Simulation summary

r2SCAN meta-GGA gives a Zn atom (bonded to 4 O; 3.42 Å from the defect) at an O vacancy with one H 2.5 Å away (charge -1; as H on metal; the missing O was bonded to 2 Ga and 1 Zn; the metals nearest to the vacant site are Ga at 1.4 Å, Zn at 1.6 Å, Ga at 2.9 Å, Ga at 3.4 Å and Zn at 3.4 Å) in amorphous In-Ga-Zn oxide (In:Ga:Zn = 2:3:1) (remark: not checked against measurements; a learned potential made the glass; metals trap two of the electrons, and in HSE06 such forms are almost never as stable as charge +1; without the cell's charged background, about 0.2 eV higher per unit of positive charge; with the core hole its sign may differ) a Zn 1s binding energy shift in the initial-state approximation, relative to the Zn mean in the pristine film of 0.12 eV and a change in the atom's initial-state Zn 1s binding energy on introducing the defect of 0.05 eV.